When In$_{3}$GaAlAs$_{5}$ (R3m) is calculated with PBE0+SOC, the computed smallest direct gap is 1.105 eV.